DFT results

Rb2K2OBr2 (I4/mmm, no. 139), (100) facet, 10.3 Å thick film by HISS (remark: doubtful: it includes the strain energy of another functional's geometry) -> surface energy 0.20 J/m2
TaNbSn (I4mm, no. 107), (100) facet, 12.3 Å thick film by r2SCAN+SOC -> surface energy 2.23 J/m2
Ca2Mg3Y (P4/mmm, no. 123), (110) facet, 10.8 Å thick film by PET-OMat-S (machine-learned potential) -> surface energy 0.61 J/m2
Ba4Sr2Ca3 (C2/m, no. 12), (010) facet, 7.0 Å thick film by hybrid DFT (HSE06) (remark: doubtful: it includes the strain energy of another functional's geometry) -> surface energy 0.34 J/m2
MgLaIrGe2 (I-4m2, no. 119), (100) facet, 8.3 Å thick film by rev-vdW-DF2 (remark: doubtful: it includes the strain energy of another functional's geometry) -> surface energy 1.35 J/m2
Ti4Nb2Mo (P-1, no. 2), (001) facet, 12.1 Å thick film by DFT (PBEsol) -> surface energy 2.34 J/m2
Sc2ZnN (Cmcm, no. 63), (001) facet, 6.6 Å thick film by optB88-vdW (remark: doubtful: it includes the strain energy of another functional's geometry) -> surface energy 1.67 J/m2
LaCo2 (P6/mmm, no. 191), (11-20) facet, 9.7 Å thick film by HISS (remark: doubtful: it includes the strain energy of another functional's geometry) -> surface energy 0.41 J/m2
Hf6CN5 (Cmmm, no. 65), (010) facet, 13.6 Å thick film by DFT (PBEsol) -> surface energy 1.55 J/m2
Ag3Zn4Al4 (P-1, no. 2), (100) facet, 4.7 Å thick film by hybrid DFT (HSE06) (remark: doubtful: it includes the strain energy of another functional's geometry) -> surface energy 0.93 J/m2
cubic CaZrF6, (001) facet, 12.8 Å thick film by WC (remark: doubtful: it includes the strain energy of another functional's geometry) -> surface energy 0.29 J/m2
BaFe2Si2 (I4/mmm), (100) surface, 8.1 Å film by DFT (PBEsol) -> surface energy 1.25 J/m2
BaO3 (Aea2, no. 41), (010) facet, 14.3 Å thick film by r2SCAN+D3(BJ) -> surface energy 0.50 J/m2
Ca2MgSe3 (Immm), (100) surface, 4.0 Å film by vdW-DF3-opt1 (remark: doubtful: it includes the strain energy of another functional's geometry) -> surface energy 0.74 J/m2
Hf3ZrBi2P2 (P3m1, no. 156), (11-20) facet, 5.7 Å thick film by DFT (r2SCAN) -> surface energy 1.44 J/m2
TiWSi (Pnma, no. 62), (100) facet, 10.0 Å thick film by vdW-DF-cx (remark: doubtful: it includes the strain energy of another functional's geometry) -> surface energy 3.45 J/m2
GaAlAsSb (R3m, no. 160), (11-20) facet, 8.4 Å thick film by DFT (r2SCAN) -> surface energy 0.60 J/m2
BaAu3Ge (I4mm), (100) surface, 4.7 Å film by AM05 (remark: doubtful: it includes the strain energy of another functional's geometry) -> surface energy 0.88 J/m2
Sc5Bi4Se (I4/mmm, no. 139), (001) facet, 14.6 Å thick film by MACE-MPA-0 (machine-learned potential) -> surface energy 0.52 J/m2
SrSnO3 (Cmcm, no. 63), (110) facet, 9.2 Å thick film by rigid-ion Morse (force field) -> surface energy 1.53 J/m2
Ca2Pd2Bi (P4/mbm, no. 127), (100) facet, 11.6 Å thick film by DFT (r2SCAN) -> surface energy 0.83 J/m2
In2Ga2PSb3 (P3m1, no. 156), (11-20) facet, 8.7 Å thick film by DFT (PBEsol) -> surface energy 0.42 J/m2
K2CuNbSe4 (Fddd, no. 70), (100) facet, 7.1 Å thick film by rev-vdW-DF2 (remark: doubtful: it includes the strain energy of another functional's geometry) -> surface energy 0.97 J/m2
K2NaTiOF5 (I4mm, no. 107), (100) facet, 5.9 Å thick film by SevenNet-l3i5 (machine-learned potential) -> surface energy 0.38 J/m2